Computed values

- 2H-YCuO2 (space group P63/mmc), +1.2% shear strain between [11-20] and [1-100]: GLLB-SC calculated smallest direct gap 4.945 eV